Calculated properties

With r2SCAN, we obtain for L12 ZrRh3 a DOS(EF) of 0.81 per eV per atom.
With r2SCAN, we obtain for Ag2SbTeSe4 (space group C2/c) a number of 4d electrons per silver atom in filled states of 9.8, a silver 4d band centre (filled states only, Fermi level at zero) of -4.02 eV, a number of 5s electrons per antimony atom in filled states of 1.9, an antimony 5s band centre (filled states only, Fermi level at zero) of -8.90 eV, a number of 5p electrons per antimony atom in filled states of 2.4 and a number of 5s electrons per tellurium atom in filled states of 2.0.
Calculations on VFe4Ga (space group C2/m) with HSE06 yield a calculated VBM–CBM gap of 0.00 eV.
With r2SCAN, we obtain for MgTiIrAl (space group F-43m) a calculated lowest direct bandgap including spin-orbit interaction of 1.40 eV.